DFT results

Compound & System & Theory & Remark & Average electrostatic potential at the atoms of layer 2 relative to those of layer 1 (layers numbered from the bottom) [mV] & Average electrostatic potential at the atoms of layer 3 relative to those of layer 2 (layers numbered from the bottom) [mV] & Average electrostatic potential at the atoms of layer 4 relative to those of layer 3 (layers numbered from the bottom) [mV] & Average electrostatic potential at the atoms of layer 5 relative to those of layer 4 (layers numbered from the bottom) [mV] & Average electrostatic potential at the atoms of layer 6 relative to those of layer 5 (layers numbered from the bottom) [mV] \\
\hline
6-layer MoS$_{2}$ stacked AbA BcB AbA BcB CaC BcB from bottom to top & stacking listed bottom to top, anions in uppercase & HSE06 on r2SCAN+rVV10 geometries & not checked against measurements & -42.2 & 50.0 & -51.0 & -50.7 & 42.1 \\